Y on Mo's site in amorphous MoN, mean over sites by r²SCAN (remark: a learned potential made the glass) => QTAIM charge of Y 1.77 e, volume assigned to yttrium by Bader partitioning of the charge density 12.1 Å^3, atomic magnetic moment of Y 0 Bohr magnetons, first-neighbour distance of the Y atom 2.23 Å
a regular Si atom (as a self-trapping site) near the interface of nitrided SiO2 on Si(001), 2.8 Å into the amorphous SiO2 from interface 1, at a site bonded to 2 N + 2 O by TASK (remark: one site in one model; shallow levels aren't counted) => stable charge state throughout the Si band gap 0.00 e
amorphous In-Ga-Zn oxide (In:Ga:Zn = 1:3:2), O atom (neighbours Zn at 1.99 Å (which has 4 O), Zn at 2.03 Å (4 O), In at 2.11 Å (5 O), In at 2.12 Å (5 O); 2.42 Å from the defect) at interstitial H (charge -1; as H on metal; nearest metals Zn at 1.8 Å, In at 2.0 Å, Zn at 2.6 Å, Ga at 2.8 Å and Ga at 2.9 Å) by HSE06 on r²SCAN geometries (remark: such values missed their lab check; a learned potential made the glass; usually not the lowest form at this charge) => ¹⁷O quadrupolar coupling constant C_Q -1.58 MHz, electric field gradient asymmetry parameter 0.76
an O vacancy in amorphous In2O3, Fermi level at the conduction band minimum, against ½O2 by HSE (remark: a learned potential made the glass; not checked against measurements) => sample-to-sample standard deviation of E_form at the most favourable site, charge state +2 0.21 eV
HfSiO4 (amorphous), reaction Si-O + HBr → Si-Br + H-O of one molecule with one Si-O bond, at one 1.61 Å bond between the attacked Si (bonded to 4 O) and the leaving O (bonded to 1 Si and 1 Hf, bond angle 109°), selected for its low transition state by r²SCAN+rVV10 (remark: barely checked against measurements; a learned potential made the glass; other bonds change too; probably about 0.2 eV too low, to judge by coupled cluster on molecules; the search is unsure in glasses with a metal; the attacked bond doesn't fully break; a higher saddle may lie on the way) => TS energy (relative to the isolated molecule and bare glass) 0.28 eV
polar orthorhombic (Pca21) ZrO2 with Si on 3.12% of the cation sites and Ce on 3.12% of the cation sites, no applied stress, random alloy modelled by one Zr30SiCeO64 SQS, single-domain, axis convention: 1 the longest axis, 3 parallel to P on the fluorite-referenced branch by GGA-PBEsol (remark: not checked against measurements) => elastic constant C44 73 GPa, elastic constant C55 69 GPa, elastic constant C66 103 GPa
the reaction Ru(CH2CHCHCH2)(CO)3* → Ru(CH2CHCHCH2)(CO)2* + CO* on Ru(0001) precovered with 7.5 CO per nm², 1.59 nm² cell by harmonic transition-state theory on optB88-vdW//rev-vdW-DF2 (remark: the same calculation in rev-vdW-DF2 missed its lab check on clean surfaces' barriers; the saddle has no imaginary mode on a rigid slab; may be too fast, as any rise to the separated fragments isn't counted) => lg(k_fwd/s⁻¹) at 200 °C 12.7, lg(k_fwd/s⁻¹) at 300 °C 12.7, lg(k_fwd/s⁻¹) at 400 °C 12.8, log10 of the reactive sticking probability at 300 °C, assuming no blocking by the layer 0.0
cubic Sc2O3 [Ia-3, No. 206], Al substituting for Sc complexed with Zr substituting for Sc (Al_{Sc}–Zr_{Sc}), lowest-energy configuration for each charge state by HSE (remark: the supercell may bias an open shell's anisotropy; not checked against measurements) => lowest principal elastic dipole moment at charge 0 (positive sign: defect expands the lattice) -7.1 eV, P_2 (q = 0), elastic dipole tensor eigenvalue with P_1 ≤ P_2 ≤ P_3 (positive for expansion) -5.9 eV, largest principal value of the elastic dipole tensor in charge state 0 (positive for lattice expansion) -5.0 eV
4H-SiC, P substituting for C complexed with vanadium substituting for Si, lowest-energy configuration for each charge state by DD-r²SCAN (remark: not checked against measurements) => lowest principal value of the elastic dipole tensor for q = +2, E_F = E_VBM (positive = expansive) -0.3 eV, elastic dipole P_mid (intermediate eigenvalue, positive for outward expansion of the crystal), charge +2, E_F = VBM 25.8 eV, largest principal value of the elastic dipole tensor in charge state +2 with the Fermi level at the VBM (positive for lattice expansion) 25.8 eV
a-Ga2O3, O atom (neighbours Ga at 1.84 Å (which has 4 O), Ga at 1.90 Å (5 O), Ga at 2.01 Å (5 O)), pristine structure from quench run 7 by HSE06 ΔSCF on r²SCAN geometries (remark: not checked against measurements; a learned potential made the glass) => O 1s core-level binding energy shift relative to the O average in the defect-free film -0.74 eV
amorphous 2:1:3 indium-gallium-zinc oxide, O atom (bonded to 1 In, 2 Ga and 1 Zn; 3.34 Å from the defect) at interstitial H (charge -1; as H on metal; nearest metals Zn at 1.7 Å, In at 1.9 Å, Zn at 2.9 Å, Zn at 3.4 Å and Ga at 3.5 Å) by LAK on r²SCAN geometries (remark: such values missed their lab check; a learned potential made the glass; usually not the lowest form at this charge; includes a lasting rearrangement of the glass) => ¹⁷O quadrupolar coupling constant C_Q 2.52 MHz
amorphous SiO2 of low density, reaction Si-O + HCl → Si-Cl + H-O of one molecule with one Si-O bond, at one 1.62 Å bond picked as typical, with the attacked Si bonded to 4 O, and the leaving O to 2 Si at an angle of 123° to the bond by r²SCAN+rVV10 (remark: the glass is a bond-switching model; rough, as the saddle's unstable mode wasn't resolved) => ΔZPE‡ relative to the separated gas molecule and glass host 0.12 eV
the aqueous reaction H2O + GeF(OH)(GeH3)2 → GeH4 + GeF(OH)2(GeH3), undissociated molecules at 1 mol/L in pure water, no explicit solvent by LC-ωPBE-D3(BJ)/SMD//B3LYP-D4 (remark: checked against only a few measurements) => ΔG_rxn at 25 °C -20.5 kJ mol⁻¹
amorphous Ga-Zn oxide (Ga:Zn = 1:1), O atom (bonded to 1 Ga and 3 Zn; 3.16 Å from the defect) at interstitial H (charge +1; as a hydroxyl; nearest metals Zn at 2.5 Å, Ga at 2.5 Å, Ga at 2.5 Å, Ga at 2.6 Å and Zn at 2.8 Å) by r²SCAN (remark: not checked against measurements; a learned potential made the glass; includes a lasting rearrangement of the glass; without the cell's charged background, about 0.2 eV higher per unit of positive charge; with the core hole its sign may differ) => initial-state chemical shift of the O 1s binding energy from its mean in the defect-free film 0.03 eV, ΔE_B(O 1s, initial state) with respect to the same site in the defect-free cell -0.18 eV
luzonite Ga3AlAs4, Hf substituting for Al (Hf_{Al}), alloy with an ordered atomic arrangement by DD-RSH-CAM => nearest-neighbour distance d_NN of Hf (neighbour: As), charge +1 2.58 Å, off-center displacement of Hf (charge state +1) 0.02 Å, nearest-neighbour distance d_NN of Hf (neighbour: As), charge 0 2.59 Å, off-center displacement of Hf (charge state 0) 0.01 Å
(0001)-oriented β-Si3N4 with surface concentrations of 6.0 × 10¹⁴ OH/cm² and 6.0 × 10¹⁴ NH/cm², Ta atom (in C10H31N5Ta, which has no bond to the surface; bonded to 5 N) of reacted Ta(NMe2)5 (turned into C10H31N5Ta (with H from the slab, with no bond to the surface)), surface concentration Γ = 0.67 nm⁻² by PBEsol ΔSCF on r²SCAN+rVV10 geometries (remark: not checked against measurements; the surface is metastable, as it has a lower form; other products may be lower; less sure for a transition metal in a compound) => Ta 4f7/2 XPS shift relative to Ta bonded to 5 N in pentakis(dimethylamido)tantalum vapor 1.54 eV
monoclinic HfO2 [P2_1/c, No. 14], C substituting for O complexed with an O vacancy defect (C_{O}–Vac_{O}), first O site 4-coordinate by Hf, mean 2.20 Å, second O site 3-coordinate by Hf, mean 2.08 Å, spin-only moments 1 μB (charge -1) and 0 μB (charge -2), charge -2 in a higher-lying local minimum by DD-r²SCAN => generalized coordinate change ΔQ, charge states -1/-2 3.28 amu^½ Å, maximum ionic displacement between the -1 and -2 charge states 0.15 Å
GaN, interstitial Pt atom (Pt_{i}), charge +3, spin 1/2, about C1 symmetry, nucleus: Ga with 4 N at 1.82 to 2.22 Å, 1 Pt at 2.40 Å and 2 Ga at 2.63 to 2.73 Å, 2.4 Å from the atom with the most spin by DD-PBE0 on HSE06 geometries (remark: this charge is never the stable one) => e²qQ/h for ⁶⁹Ga -58.4 MHz, integrated spin magnetization in the atom's Voronoi volume -0.005 electrons
alpha-quartz GeO2 [P3121], Mg on Ge's site, net spin 0 μB at charge 0 and 1 μB at charge -1, in a metastable form at charge -1 by HISS (remark: it has rearranged away from the named sites; one vibration describes it poorly; from an extrapolated curve; such values missed their lab check) => Huang–Rhys factor in charge state -1, starting from the geometry of charge state 0 76
AlN, C substituting for N complexed with an Al vacancy defect (C_{N}–Vac_{Al}), net magnetization 0 μB (q = -2), 1 μB (q = -3), metastable geometry for q = -2 by HISS (remark: the pair isn't bound at some charges) => generalized coordinate change ΔQ, charge states -2/-3 1.33 amu^½ Å, maximum ionic displacement between the -2 and -3 charge states 0.13 Å
Ge [Fd-3m], ordered alloy with As on 1 of 16 Ge sites, neutral Ge15As cell of symmetry F-43m, in tension along [111], other stresses relaxed by r²SCAN => strain energy at 15% tensile strain 145.5 meV per atom, strain energy at 17.5% tensile strain 188.4 meV per atom, strain energy at 20% tensile strain 231.7 meV per atom, strain energy at 22.5% tensile strain 270.8 meV per atom
OsAl [Pm-3m, No. 221], vacancy-mediated migration of La, starting from La_Os + V_Os, lowest-energy pair with La moved to the Al site by r²SCAN (remark: not checked against measurements; an upper bound; activation energies built on it missed their lab check) => activation energy for migration in three dimensions 3.03 eV, highest saddle-point energy for solute jumps, relative to the most stable solute–vacancy pair 1.00 eV
interstitial H near the interface of Al2O3 on Si(001), 1.0 Å into the amorphous Al2O3 from interface 2, the lower (001) face of Si against Al2O3, bonded to 1 O at charge +1, bonded to 1 Si at charge -1 by HSE (remark: one site in one model; one charge is only metastable; its rebonding leaves an atom further out short of a bond; this method missed its lab check) => Fermi energy relative to the Si VBM at which charge states +1 and 0 are equally stable 2.19 eV, trap level depth E_c − E_t for the +1/0 transition, relative to E_c of silicon -1.06 eV, (+1/0) charge transition level above the a-Al2O3 VBM 5.53 eV, (+1/0) charge transition level below the CBM of amorphous Al2O3 -0.10 eV
HfAl2O5 (amorphous), reaction Al-O + H2 → Al-H + H-O of one molecule with one Al-O bond, minimum over the sampled bonds of this type by PBE0-D3(BJ) on r²SCAN+rVV10 geometries (remark: the same calculation in r2SCAN+rVV10 missed its lab check on reaction energies; a learned potential made the glass; the search is unsure in glasses with a metal; the attacked bond doesn't fully break) => E(product) − E(empty glass) − E(free molecule) 0.45 eV